Calculated properties

PBEsol gives a dilute Ca dopant in ordered Hf0.5Zr1.5N (space group P-3m1, No. 164) a Hf-site substitutional solution enthalpy of Ca of 1.53 eV, a heat of solution of calcium on the hafnium sublattice at the solubility limit of 1.53 eV and a change in supercell volume on replacing one hafnium atom with calcium of 5.3 Å^3.